DFT results

tetragonal Pd2NiSn [P4/mmm, tetragonal]
functional: LDA
remark: doubtful: the average over energy may be far from the value at the Fermi level itself, and can even change the other way
density of electronic states g(E) within roughly 0.2 eV on either side of the Fermi level: 0.462 states/eV per atom

tetragonal Co2HfSi2 [I4/mmm, tetragonal], +2% uniaxial strain along [110]
functional: r2SCAN+rVV10
density of electronic states g(E) within roughly 0.2 eV on either side of the Fermi level: 0.490 states/eV per atom